First-principles data

1. surface reaction Zn(C2H5)(ads) + RhF6(ads) → Zn(C2H5)F(ads) + RhF5(ads) on Rh(111): rev-vdW-DF2 (remark: the saddle is only one stage's, and another may be higher; DFT didn't follow the whole path) breaking Rh-F bond distance at the TS 2.47 angstrom, forming Zn-F bond distance at the TS 2.01 angstrom, TS imaginary mode frequency with a frozen slab (absolute value) 99 cm-1, total net Bader charge of the adsorbed species in the TS geometry -1.07 e, ZPE correction to E_a,fwd -0.04 eV